formula  space group  system  theory  result
tetragonal Ca₂SeH₂  I4/mmm  -  HSE06 hybrid DFT  lowest zone-center optical phonon frequency (negative if imaginary) 113.2 cm⁻¹
rhombohedral MgAl₂Se₄  R3̄m  -  r²SCAN+D3(BJ)  lowest zone-center optical phonon frequency (negative if imaginary) 42.00 cm⁻¹; Tr(κ_L)/3 at room temperature 11.77 W/(m·K); phonon thermal conductivity perpendicular to the c-axis at room temperature 17.01 W/(m·K); c-axis lattice thermal conductivity at room temperature 1.279 W/(m·K); directionally averaged lattice thermal conductivity at room temperature without isotope scattering 12.59 W/(m·K)
cubic MnPd₂In  Fm3̄m  external pressure of 2.5 GPa  PET-OMat-S (machine-learned potential)  lowest zone-center optical phonon frequency (negative if imaginary) 110.5 cm⁻¹
Mg2Pd3Sb  P-3m1  +2.4% biaxial strain in the (0001) plane, other dimensions held  PET-MAD-S 1.6 (machine-learned potential)  lowest zone-center optical phonon frequency (negative if imaginary) 55.71 cm⁻¹
tetragonal Ga₂GeSe  I4̄2d  -  DFT (PBEsol)  lowest zone-center optical phonon frequency (negative if imaginary) 62.29 cm⁻¹
tetradymite-type Sb₂SeTe₂  -  -  MACE-MPA-0+D3(BJ) (machine-learned potential)  lowest zone-center optical phonon frequency (negative if imaginary) 53.38 cm⁻¹
tetragonal PbTe₂  I4/mcm  under +6.75% shear between [110] and [001]  SevenNet-0 (machine-learned potential)  lowest zone-center optical phonon frequency (negative if imaginary) -34.64 cm⁻¹
orthorhombic InAl₂P₂As  Imm2  -  DFT (PBEsol)  lowest zone-center optical phonon frequency (negative if imaginary) 77.38 cm⁻¹